{"compound": "NaBeVS₃", "space_group": "Cmcm", "method": "r2SCAN", "V/N [Å³ per atom]": 17.6}
{"compound": "Sr₁₂InGa₆", "space_group": "Im3̄", "method": "r2SCAN", "V/N [Å³ per atom]": 37.2}
{"compound": "Tl₅BiSe₄", "space_group": "C2/m", "method": "r²SCAN+rVV10", "V/N [Å³ per atom]": 30.6}
{"compound": "La₃PtAg₂", "space_group": "Cmmm", "method": "r2SCAN", "V/N [Å³ per atom]": 26.5}
{"compound": "Sr₂CrNpS₆", "space_group": "P2₁/c", "method": "r2SCAN", "V/N [Å³ per atom]": 22.9}
{"compound": "Cu2GeF8", "space_group": "C2/m", "method": "r²SCAN+rVV10", "V/N [Å³ per atom]": 11.7}
{"compound": "CsMn(SeO₄)₂", "space_group": "C2/m", "method": "r2SCAN", "V/N [Å³ per atom]": 17.1}
{"compound": "LiIn₅Cl₆", "space_group": "C2/m", "method": "r²SCAN+rVV10", "V/N [Å³ per atom]": 26.6}